Simulation summary

Calculations on cubic lanthanum yttrium nitride (La₃YN₄) (#221) with MS-B86bl (remark: doubtful: the cell and its end members may not have kept one structure) yield a ΔH_mix relative to LaN (Fm-3m) and YN (Fm-3m) of 56.62 meV atom⁻¹.

Calculations on tetragonal lanthanum yttrium nitride (LaYN₂) (#123) with rSCAN (remark: doubtful: it includes the strain energy of another functional's geometry) yield a ΔH_mix relative to LaN (Fm-3m) and YN (Fm-3m) of 98.31 meV atom⁻¹.